DFT results

compound; space group; case; method; result
TiRuO4; P21/c; +3% biaxial strain in the (010) plane; DFT-PBEsol; "mean density of states in a window of roughly ±0.4 eV centred on EF 0.666 states/eV per atom; spin polarization around the Fermi energy -13.47 %; max. atomic spin moment ms 0.318 Bohr magnetons"
MoWNb2; Pmm2; -; MACE-MPA-0 (machine-learned potential); bulk modulus 259 GPa